DFT results

| crystal | system | theory | average As–host bond length in the topmost atomic layer [Å] | mean As–host bond length d$_{avg}$ at a site in the second atomic layer [Å] | average As–host bond length for As in the third atomic layer [Å] | mean As-host bond length, fourth atomic layer [Å] | average bond length between an As atom in the sixth atomic layer and its host neighbors [Å] |
|---|---|---|---|---|---|---|---|
| InP(110) clean surface | neutral As atom on P's site, 1.47 nm² surface cell | r2SCAN+rVV10 | 2.61 | 2.62 | 2.62 | 2.61 | 2.61 |